Calculated properties

AlNbC₂ (R-3m)
functional: r2SCAN+SOC
formation energy: -0.18 eV per atom

Nb₅Mo₄Ru (P4/mmm)
functional: GGA-PBEsol
formation energy: -0.16 eV per atom

Ta2NbCo9 (R-3m)
functional: MACE-MPA-0 (machine-learned potential)
formation energy: -0.21 eV per atom

Li₂ZrO₃ (Cmmm)
functional: HSE06 hybrid DFT
formation energy: -2.89 eV per atom
measured: Li2ZrO3 (C2/c): formation enthalpy = -1760.2 kJ/mol, or -3.0405 eV/atom (298.15 K)

Au₂Ag₈InSn (P-1)
functional: PET-MAD-S 1.6 (machine-learned potential)
formation energy: -0.03 eV per atom

Ta₂MoCrN₄ (P-6m2)
functional: GGA-PBEsol
formation energy: -0.82 eV per atom

Cu₂O (Cmcm)
functional: GGA-PBEsol
formation energy: -0.29 eV per atom
measured: Cu2O (cubic, Pn-3m): formation enthalpy = -168.6 kJ/mol, or -0.5825 eV/atom

La₂Si₂O₇ (C2/m)
functional: BEEF-vdW
formation energy: -3.26 eV per atom

MgHg₃STe₃ (Pm)
functional: PBEsol+D3(BJ)
remark: doubtful: it includes the strain energy of another functional's geometry
formation energy: -0.29 eV per atom

BaAg₂GeSe₂S₂ (Fmm2)
functional: r2SCAN meta-GGA
formation energy: -0.89 eV per atom

Tl₂HgSiSe₄ (I-42m)
functional: MACE-MPA-0 (machine-learned potential)
formation energy: -0.41 eV per atom

MoReS₃Te (Pmn2₁), sheet, thickness 1 layer
functional: rVV10
formation energy: -0.37 eV per atom

TiNb7Al4C4 (P3m1)
functional: r2SCAN meta-GGA
formation energy: -0.66 eV per atom

Cs₂AgCuO₄ (Amm2)
functional: HSE06 hybrid DFT
formation energy: -0.73 eV per atom

Cu2ZnIn2Se2S3 (Cm)
functional: r2SCAN meta-GGA
formation energy: -0.66 eV per atom

Na₂LiNb₃Rh₃In₃ (Imm2)
functional: GGA-PBEsol
formation energy: -0.12 eV per atom